Simulation summary

ordered Hf0.5Zr0.5Si (Pmc2_1), under biaxial strain of -0.8% in the (010) plane by PBE -> first-shell Hf bond distance (max.) 2.903 Å, ε_⊥ (normal to the (010) plane) 0.420 %